Computed values

Fe2Co5Si [Pbam]
functional: r²SCAN
density of states within about 0.4 eV of the Fermi energy: 0.587 states/eV per atom
spin polarisation in the vicinity of the Fermi level: -40.98 %
largest on-site spin moment: 2.997 μB

La4P3F [Cmmm], boron replacing phosphorus (site 1 of 2), 1 in every 12 substituted
functional: r²SCAN+SOC
density of states within about 0.4 eV of the Fermi energy: 0.384 states/eV per atom

La4Ru4SnGeSi2 [I4mm]
functional: MACE-MPA-0 (machine-learned potential)
arithmetic mean of the Voigt and Reuss shear moduli: 34.67 GPa
Young's modulus (Voigt–Reuss–Hill average): 86.08 GPa
ω_max(Γ) of the simulation cell: 304.8 cm^-1
mixing enthalpy with respect to P4mm La2Ru2GeSi and P4mm La2Ru2SnSi: 6.885 meV per atom
Poisson's ratio (Voigt–Reuss–Hill average): 0.241
longitudinal acoustic velocity (polycrystalline average): 3.721 km/s

AgAuTa2S6 [C2/m]
functional: MACE-MPA-0 (machine-learned potential)
arithmetic mean of the Voigt and Reuss shear moduli: 27.70 GPa
Young's modulus (Voigt–Reuss–Hill average): 74.45 GPa
ω_max(Γ) of the simulation cell: 367.1 cm^-1
mixing enthalpy with respect to Cmcm AgTaS3 and Cmcm AuTaS3: -8.599 meV per atom
Poisson's ratio (Voigt–Reuss–Hill average): 0.344
longitudinal acoustic velocity (polycrystalline average): 3.937 km/s

TaWS3Se [Pm], 2D slab, thickness of 2 layers
functional: vdW-DF2
density of states within about 0.2 eV of the Fermi energy: 0.431 states/eV per atom

elemental bismuth-I, cobalt on a lattice site, 1 in every 32 substituted
functional: LDA
remark: doubtful
density of states within about 0.4 eV of the Fermi energy: 0.393 states/eV per atom

Sr8AuN4 [R-3m], barium replacing strontium (site 1 of 2), 1 in every 16 substituted
functional: r²SCAN
density of states within about 0.4 eV of the Fermi energy: 0.237 states/eV per atom

MgSnP, slab model of the (100) surface, film thickness ~9 Å, plane indexed on the ordered lattice, In replacing the outermost Mg atoms
functional: PBEsol
workfunction: 4.32 eV

zircon-type EuCrO4
functional: PBEsol+SOC
theoretical energy band gap: 0.00 eV

Hf5Se4 [I4/m], (110) surface, 7.3 Å film
functional: HSE06
remark: doubtful
density of states within about 0.2 eV of the Fermi energy: 0.255 states/eV per atom

NbVMo3 [Cmcm], (001) surface, 8.8 Å film
functional: SG4
remark: doubtful: it includes the strain energy of another functional's geometry
surface formation energy: 2.98 J/m2

Ag3Cu2InSn2 [Pm], cadmium replacing silver (next to 2 Ag, 4 Cu, 2 In and 3 Sn), 1 in every 12 substituted
functional: SG4
density of states within about 0.4 eV of the Fermi energy: 0.330 states/eV per atom